Simulation summary

With G0W0 with spin-orbit coupling, we obtain for double perovskite Ba2CaTeO6 a theoretical band gap Eg of 6.1 eV.
With r²SCAN, we obtain for NiSnS [Pca21] a mean atomic volume of 17 Å^3/atom.
With PBEsol, we obtain for LiPt2In [I4/mmm] a line resistivity at 8 nm linewidth and 300 K (square cross-section) of 11.2 μΩ-cm.
Calculations on Na4AuHg [I422] (wavelength: 633, thickness: 10) with PBEsol yield a smallest principal plasma frequency ħω_p of 4.61 eV, a reflectivity at 633 nm of 83 %, a −Re(ε)/Im(ε) at a wavelength of 633 nm of 3.37, a color coordinate L* of 91, an a* value of -1 and a color coordinate b* of 9.
Calculations on CeCl2F2 [I4/mmm] with HSE06 yield a theoretical band gap Eg of 2.9 eV.
Calculations on potassium tetraiodozincate [P21] with r²SCAN+rVV10 yield a total magnetic moment per atom of 0.0 μB per atom.
With r²SCAN, we obtain for Li5SrIr2 [P4/mmm] a density ρ of 6.65 g/cm³, a formation energy ΔEcp relative to the most competing phases of 249 meV atom⁻¹, a cohesive energy (E_coh) of 2.94 eV atom⁻¹ and a DOS at the Fermi level of 0.39 per eV per atom.
Calculations on NaLi2PH2 [Pmc21] with r²SCAN yield a density ρ of 1.48 g/cm³, a formation energy ΔEcp relative to the most competing phases of 39 meV atom⁻¹ and a cohesive energy (E_coh) of 2.50 eV atom⁻¹.
Calculations on HgIn3Sb3Te [R3m] with PBEsol, Reuss's bound at 300 K yield a PBEsol Reuss bulk modulus KR at 300 K of 41.1 GPa.
Calculations on SrY2S2F4 [I4mm] with optB86b-vdW yield an E_form of -3.4 eV atom⁻¹.
Calculations on BaCuGe [P63/mmc] with r²SCAN yield an E_form of -0.4 eV atom⁻¹.
Calculations on LiMg2Ni2Sb2 [R3m] with r²SCAN yield a density ρ of 5.40 g/cm³, a formation energy ΔEcp relative to the most competing phases of 185 meV atom⁻¹, a cohesive energy (E_coh) of 3.08 eV atom⁻¹ and a DOS at the Fermi level of 0.30 per eV per atom.
With r²SCAN, we obtain for Mg3CAs [Pm-3m] a density ρ of 3.27 g/cm³, a formation energy ΔEcp relative to the most competing phases of 250 meV atom⁻¹, a cohesive energy (E_coh) of 3.27 eV atom⁻¹ and a DOS at the Fermi level of 0.52 per eV per atom.
Calculations on K3PdH3 [P4/mmm] with r²SCAN+rVV10 yield a density ρ of 2.59 g/cm³, a formation energy ΔEcp relative to the most competing phases of 3 meV atom⁻¹ and a cohesive energy (E_coh) of 2.33 eV atom⁻¹.
With r²SCAN, we obtain for chalcopyrite cadmium silicon arsenide an E_form of -0.2 eV atom⁻¹. Experiment gives it a formation enthalpy of -74.5 kJ/mol.
Calculations on zirconium nitride fluoride [P21/c] with HSE06 yield an electronic part of the relative permittivity (εel) of 5.14, a lowest optical phonon frequency at Γ of 101 cm⁻¹ and a highest optical phonon frequency for q → 0 including the nonanalytic term of 842 cm⁻¹.
Calculations on Li3MgCd2P3 [Imm2] with PBEsol yield a density ρ of 3.70 g/cm³.
Calculations on BaAl2Si2 [I4/mmm] with r²SCAN yield an E_form of -0.4 eV atom⁻¹.
Calculations on Rb2WS4 [Pnma] with HSE06 yield a theoretical minimum vertical gap between the valence and conduction bands of 2.82 eV and a theoretical band gap including spin-orbit coupling of 2.82 eV.
Calculations on La2IO6Cl [P1] with r²SCAN yield a total magnetic moment per atom of 0.0 μB per atom.
Calculations on Sc3ZnC [Pm-3m] with r²SCAN yield an α_sol (flat surface) of 55 %, a −Re(ε)/Im(ε) at a wavelength of 633 nm of 0.00 and a reflectivity at 633 nm of 40 %.
With PET-OMAD, Reuss's bound at 300 K (on a structure that the potential relaxed and DFT didn't), we obtain for CaPtAs [I41md] a KR (300 K, MLIP) of 95 GPa.
With r²SCAN, we obtain for cubic cesium tantalate a density ρ of 8.65 g/cm³ and a cohesive energy (E_coh) of 6.05 eV atom⁻¹.
With r²SCAN+rVV10, we obtain for PbHg2I6 [P1] a polar well depth of -4.3 meV atom⁻¹ and a barrier height ΔE for switching the polarization from +P to −P of 3.9 meV atom⁻¹.